First-principles data

gas-phase reaction Al(CH3CH(CH3)O)(CH3)2 + SiH(OSiH3)3 → Al(Si(OSiH3)3)(CH3CH(CH3)O)(CH3) + CH4, second reactant: a molecular model of a hydride; surface modeled: silica | ωB97X-D3(BJ) | entropy of reaction at 298 K and 1 bar -63.5 J/(mol K) | zero-point vibrational energy contribution to the heat of reaction 4.0 kJ mol⁻¹
gas-phase silyl group transfer between HfF₄ and SiH₂Cl₂ producing Hf(SiHCl₂)F₃ and HF | ωB97X-D3(BJ) | entropy of reaction at 298 K and 1 bar 2.6 J/(mol K) | zero-point vibrational energy contribution to the heat of reaction -2.2 kJ mol⁻¹
the gas-phase ligand exchange Ir(CH2CHCH2)(CO)3 + Al(CH3)3 → Ir(CH3)(CO)3 + Al(CH2CHCH2)(CH3)2 | ωB97X-D3(BJ) | entropy of reaction at 298 K and 1 bar 27.6 J/(mol K) | zero-point vibrational energy contribution to the heat of reaction 0.9 kJ mol⁻¹
gas-phase ligand exchange between TiF₄ and Al(N(CH₃)₂)3 to form Ti(N(CH₃)₂)F₃ and Al(N(CH₃)₂)2F | ωB97X-D3(BJ) | entropy of reaction at 298 K and 1 bar 42.8 J/(mol K) | zero-point vibrational energy contribution to the heat of reaction -0.5 kJ mol⁻¹
the gas-phase ligand exchange SiCl4 + SiH2I2 → SiCl3I + SiH2ClI | ωB97X-D3(BJ) | entropy of reaction at 298 K and 1 bar 18.8 J/(mol K) | zero-point vibrational energy contribution to the heat of reaction 0.1 kJ mol⁻¹
the gas-phase oxidative addition CoCp(CO) + HCl → CoHCpCl(CO) | ωB97X-D3(BJ) (remark: a species has a lower, rearranged form) | entropy of reaction at 298 K and 1 bar -159.8 J/(mol K) | zero-point vibrational energy contribution to the heat of reaction 12.7 kJ mol⁻¹
gas-phase ligand-exchange reaction TiI₄ + Zn(C₂H₅)₂ → Ti(C₂H₅)I₃ + Zn(C₂H₅)I | ωB97X-D3(BJ) | entropy of reaction at 298 K and 1 bar 22.6 J/(mol K) | zero-point vibrational energy contribution to the heat of reaction -1.6 kJ mol⁻¹
gas-phase reaction SiCl3(CH2CH2CH3) + SiH3OSiOSiH3 → SiCl(OSiH3)2(SiCl2(CH2CH2CH3)), second reactant: a molecular model of a twofold Si, which is a silylene; surface modeled: silica | ωB97X-D3(BJ) | entropy of reaction at 298 K and 1 bar -187.9 J/(mol K) | zero-point vibrational energy contribution to the heat of reaction 6.9 kJ mol⁻¹
the gas-phase silylation MoO2F2 + Si2H6 → MoO2(SiH3)F + SiH3F | ωB97X-D3(BJ) (remark: a species has a lower, rearranged form) | entropy of reaction at 298 K and 1 bar 13.4 J/(mol K) | zero-point vibrational energy contribution to the heat of reaction 1.5 kJ mol⁻¹
gas-phase ligand exchange Mo(CH2CHCH2)Cp(CO)2 + AlCl3 → Mo(CH2CHCH2)Cl(CO)2 + AlCpCl2 | ωB97X-D3(BJ) | entropy of reaction at 298 K and 1 bar 40.3 J/(mol K) | zero-point vibrational energy contribution to the heat of reaction -3.3 kJ mol⁻¹
gas-phase reaction of WCl₅ with CH₃CH(CH₃)OH to form W(CH₃CH(CH₃)O)Cl₄ by proton transfer and HCl elimination | ωB97X-D3(BJ) | entropy of reaction at 298 K and 1 bar -20.0 J/(mol K) | zero-point vibrational energy contribution to the heat of reaction -10.2 kJ mol⁻¹
abstraction reaction SiBr₄ + SiCl₃ → SiBr₃ + SiBrCl₃ in the gas phase | ωB97X-D3(BJ) | entropy of reaction at 298 K and 1 bar 13.1 J/(mol K) | zero-point vibrational energy contribution to the heat of reaction 0.7 kJ mol⁻¹
protonolysis reaction HfCl₄(g) + N₂H₄(g) → Hf(NH₂NH)Cl₃(g) + HCl(g) | ωB97X-D3(BJ) | entropy of reaction at 298 K and 1 bar -7.3 J/(mol K) | zero-point vibrational energy contribution to the heat of reaction -11.5 kJ mol⁻¹
gas-phase protolysis CoCp(CO)2 + HCOOH → Co(HCOO)(CO)2 + CpH | ωB97X-D3(BJ) | entropy of reaction at 298 K and 1 bar 37.5 J/(mol K) | zero-point vibrational energy contribution to the heat of reaction -11.3 kJ mol⁻¹
protonolysis reaction TaBr₅(g) + HCOOH(g) → Ta(HCOO)Br₄(g) + HBr(g) | ωB97X-D3(BJ) | entropy of reaction at 298 K and 1 bar -24.9 J/(mol K) | zero-point vibrational energy contribution to the heat of reaction -11.0 kJ mol⁻¹
gas-phase reaction NH3 + Si(CH3)(OSiH3)3 → CH4 + Si(NH2)(OSiH3)3, second reactant: a molecular model of a methyl; surface modeled: a low-k organosilicate | ωB97X-D3(BJ) | entropy of reaction at 298 K and 1 bar 8.3 J/(mol K) | zero-point vibrational energy contribution to the heat of reaction -1.6 kJ mol⁻¹
the gas-phase protolysis Al(CH3CH(CH3)O)(CH3)2 + HCOOH → Al(HCOO)(CH3)2 + CH3CH(CH3)OH | ωB97X-D3(BJ) | entropy of reaction at 298 K and 1 bar -21.3 J/(mol K) | zero-point vibrational energy contribution to the heat of reaction 1.8 kJ mol⁻¹
the gas-phase silylation SiH3N(CH3)2 + Si2H6 → CH3N(CH3)SiH2SiH3 + SiH4 | ωB97X-D3(BJ) | entropy of reaction at 298 K and 1 bar -8.1 J/(mol K) | zero-point vibrational energy contribution to the heat of reaction -2.0 kJ mol⁻¹
gas-phase ligand exchange ZnCl2 + Zn(C2H5)2 → Zn(C2H5)Cl + Zn(C2H5)Cl | ωB97X-D3(BJ) | entropy of reaction at 298 K and 1 bar 12.8 J/(mol K) | zero-point vibrational energy contribution to the heat of reaction 2.0 kJ mol⁻¹
H + PtF₆ → HF + PtF₅ (abstraction, gas phase) | ωB97X-D3(BJ) | entropy of reaction at 298 K and 1 bar 60.7 J/(mol K) | zero-point vibrational energy contribution to the heat of reaction 15.6 kJ mol⁻¹
the gas-phase oxidative addition RhCl(CO)2 + SiH2Cl2 → RhH(SiHCl2)Cl(CO)2 | ωB97X-D3(BJ) | entropy of reaction at 298 K and 1 bar -167.1 J/(mol K) | zero-point vibrational energy contribution to the heat of reaction 2.9 kJ mol⁻¹
gas-phase ligand-exchange reaction Ga(CH₃)₃ + BH₃ → GaH(CH₃)₂ + BH₂CH₃ | ωB97X-D3(BJ) | entropy of reaction at 298 K and 1 bar 20.3 J/(mol K) | zero-point vibrational energy contribution to the heat of reaction 1.9 kJ mol⁻¹
the gas-phase ligand exchange Cu(iPr-amd) + AlH3 → CuH + AlH2(iPr-amd), iPr-amd: N,N'-diisopropylacetamidinate | ωB97X-D3(BJ) | entropy of reaction at 298 K and 1 bar -11.4 J/(mol K) | zero-point vibrational energy contribution to the heat of reaction 3.9 kJ mol⁻¹
gas-phase reaction Hf(CH3O)3Cp + SiH3OH → Hf(OSiH3)(CH3O)3 + CpH, second reactant: a molecular model of a lone silanol, in its smallest model; surface modeled: silica | ωB97X-D3(BJ) | entropy of reaction at 298 K and 1 bar 25.7 J/(mol K) | zero-point vibrational energy contribution to the heat of reaction -2.0 kJ mol⁻¹